DFT results

Q: What does optB88-vdW give for double perovskite Ba₂ScNbO₆?
A: The average volume per atom is 14 A^3/atom.